Task: estimate the scalar-relativistic PBE0 result for a single gas-phase pair of neutral O and Zr atoms (lowest state found, referenced to the free atoms) (remark: not checked against measurements).
Answer: interaction energy ΔE_int at 0.45 Å 896.5 eV, interaction energy ΔE_int at 0.5 Å 667.3 eV, interaction energy ΔE_int at 0.6 Å 382.8 eV, interaction energy ΔE_int at 0.7 Å 217.7 eV, interaction energy ΔE_int at 0.8 Å 121.6 eV and interaction energy ΔE_int at 0.9 Å 66.93 eV

Task: estimate the scalar-relativistic PBE0 result for a single gas-phase pair of neutral Sr and Ta atoms (lowest state found, referenced to the free atoms) (remark: not checked against measurements).
Answer: interaction energy ΔE_int at 0.8 Å 575.6 eV, interaction energy ΔE_int at 0.9 Å 357.0 eV and interaction energy ΔE_int at 1 Å 225.4 eV